Computed values

| formula | space group | case | theory | result |
|---|---|---|---|---|
| SnPb3Se4 | C2/m | - | hybrid DFT (HSE06) | calculated bandgap energy 0.5 eV |
| ZrLiNaSe3 | C2/m | biaxial ε∥ = -1.6%, (001) plane | DD-RSH-CAM | calculated smallest valence-to-conduction band gap at the same k-point 2.368 eV |
| RbTaSI4 | C2 | - | rVV10 | electron effective mass m* 0.85 m_0 |
| AlW2C | P6_3/mmc | - | r²SCAN+SOC | mean atomic volume 13 A^3/atom |